Computed values

AlNiLa2O6 (No. 123) by PBEsol => near-Fermi-level density of states (DOS, window half-width ≈ 0.2 eV) 0.101 states/eV per atom, spin polarization near the Fermi level 1.91 %
Ga3InTe4 (No. 156) by SevenNet-l3i5+D3(BJ) (machine-learned potential) => Hill shear modulus 11.45 GPa, E_VRH 30.29 GPa, elastic constant C11 58.52 GPa, elastic constant C12 28.52 GPa, elastic constant C13 15.37 GPa, elastic constant C33 34.50 GPa